DFT results

Within r²SCAN, AgAu4InMg2 in R-3m is found to have an energy of formation of -0.39 eV/atom.
Within r²SCAN, Mn2Te4Ti in C2/m is found to have an energy of formation of -0.63 eV/atom.
Within r²SCAN, Hf2SeZr in Cmcm is found to have an energy of formation of -0.70 eV/atom.
Within r²SCAN, AuO6Sr4 in R-3c is found to have an energy of formation of -2.22 eV/atom.
AgAl3Ca3Si2 in P-62m was studied in r²SCAN, where its energy of formation equals -0.46 eV/atom.
Zr2Ti3Ir in R-3m was studied in r²SCAN, where its energy of formation equals -0.47 eV/atom.
ZrTaSe4 in C2/m was studied in r2SCAN+rVV10, where its energy of formation equals -1.22 eV/atom.
Within r²SCAN, Ti2PdC in R3m is found to have an energy of formation of -0.74 eV/atom.
Within r²SCAN, Ca5Zn4Ga in P4/mmm is found to have an energy of formation of -0.28 eV/atom.
BrCa3H5 in Cmcm was studied in r²SCAN, where its energy of formation equals -0.94 eV/atom.
La2RhTl8 in P4/mmm was studied in r²SCAN, where its energy of formation equals -0.35 eV/atom.
Within r2SCAN+rVV10, Ca2CeN2 in R-3m is found to have an energy of formation of -1.25 eV/atom.
Within r²SCAN, Ca3NiPd6Pt2 in R-3m is found to have an energy of formation of -0.53 eV/atom.
Within r²SCAN, Fr2O3Pb in Cmcm is found to have an energy of formation of -1.29 eV/atom.
Mn3P4 in C2/m was studied in r²SCAN, where its energy of formation equals -0.44 eV/atom.
C13H24N2O in P2/c was studied in r2SCAN+rVV10, where its energy of formation equals -0.23 eV/atom.
Within r²SCAN, AlGeHf4 in P4/mcc is found to have an energy of formation of -0.52 eV/atom.
Within r²SCAN, Co5Ga4W in P4/mmm is found to have an energy of formation of -0.13 eV/atom.
Within r²SCAN, MnNiP2 in Pmn21 is found to have an energy of formation of -0.49 eV/atom.
Pd7Sb2Y in I4/mmm was studied in r²SCAN, where its energy of formation equals -0.60 eV/atom.
CuTiZn6 in P4/mmm was studied in r²SCAN, where its energy of formation equals -0.13 eV/atom.
Al3PdSc6 in P21/m was studied in r²SCAN, where its energy of formation equals -0.46 eV/atom.
Within r²SCAN, Ga3La2Pd4 in Cmce is found to have an energy of formation of -0.84 eV/atom.
Au3Bi2Ge in Imm2 was studied in r²SCAN, where its energy of formation equals 0.08 eV/atom.
Mg2Ni5B2As in P4/mbm was studied in r²SCAN, where its energy of formation equals -0.31 eV/atom.
Within r²SCAN, AmLa3Li2O12Sb2 in P1 is found to have an energy of formation of -2.79 eV/atom.
Within r2SCAN+rVV10, C2H3N3S in P21/c is found to have an energy of formation of 0.03 eV/atom.
Within r²SCAN, Ga2LaPt2Sr in P-3m1 is found to have an energy of formation of -1.00 eV/atom.
Within r²SCAN, Au4Ge3SbSr2 in P-4m2 is found to have an energy of formation of -0.52 eV/atom.
D022 Ni3V was studied in r²SCAN, where its energy of formation equals -0.22 eV/atom.
Ag3Cl12Li4Rb in Im-3 was studied in r²SCAN, where its energy of formation equals -1.30 eV/atom.
TiOs3Be8 in P3m1 was studied in r²SCAN, where its energy of formation equals -0.44 eV/atom.